Task: estimate the rev-vdW-DF2 result for the SiH₂OH–MoSi₂(110) adsorption system (tetragonal substrate, molybdenum/silicon surface termination).
Answer: shortest silicon-silicon bond from adsorbate to surface 2.38 Å, minimum bond length from adsorbed-species silicon to surface molybdenum 2.58 Å, minimum bond length from adsorbed-species hydrogen to surface molybdenum 1.83 Å, O–H bond distance in the adsorbate 0.97 Å, O–Si bond distance in the adsorbate 1.66 Å and d_max(Si-H) within the adsorbate 1.70 Å